First-principles data

r2SCAN+rVV10 on r2SCAN geometries predicts that cleavage through a sheet of Sc on Co sites in the (111) plane of CoSi2 [Fm-3m] (fluorite-type structure, 2.05 Sc per nm² or 1 per 4 primitive cells of the plane, neutral cell, cut between atomic planes 1.53 Å apart, with Si outermost on both sides) (remark: not checked against measurements) has a change in relaxed work of separation per Sc atom (bulk-to-surface segregation energy, negative if embrittling) of -2.21 eV, a relaxed (W_sep − W_sep,pure)/W_sep,pure of -18.8 % and an ideal work of separation to form two relaxed surfaces of 3.12 J/m2. HSE06 on r2SCAN geometries predicts that decohesion at a (10-10) layer of scandium atoms substituting for gallium in GaN (gallium mononitride) [P6_3mc] (wurtzite phase, Sc areal density 1.51 nm⁻², i.e. 1 per 4 in-plane primitive cells, no net charge, cleavage between atomic layers separated by 1.84 Å, mixed Ga/N termination on each side) (remark: not checked against measurements) has a change in relaxed work of separation per Sc atom (bulk-to-surface segregation energy, negative if embrittling) of -0.43 eV, a relaxed (W_sep − W_sep,pure)/W_sep,pure of -2.9 % and an ideal work of separation to form two relaxed surfaces of 3.48 J/m2.